First-principles data

Calculations on a pair made of a carbon-for-oxygen substitution and a vacancy on the oxygen sublattice (C_O–V_O) in monoclinic hafnium(IV) oxide in No. 14 (charge -1, spin 1/2, on the O site with 4 Hf at a mean 2.20 Å and the O site with 3 Hf at a mean 2.08 Å, about C1 symmetry, nucleus: O with 3 Hf at 2.05 to 2.14 Å, 3.61 Å from the atom with the most spin) with r2SCAN on HSE06 geometries yield a quadrupole coupling eQVzz/h of ¹⁷O of 0.85 MHz and a net spin on the atom (in its Voronoi cell) of 0.040 electrons. With r2SCAN on HSE06 geometries, we obtain for copper in an interstitial position (Cuᵢ) in alpha-aluminum(III) oxide in No. 167 (charge 0, spin 1/2, about C1 symmetry, nucleus: O with 4 Al at 1.89 to 2.03 Å and 1 Cu at 2.33 Å, 3.7 Å from the atom with the most spin) (remark: this charge is never the stable one) a quadrupole coupling eQVzz/h of ¹⁷O of 2.02 MHz and a net spin on the atom (in its Voronoi cell) of 0.016 electrons.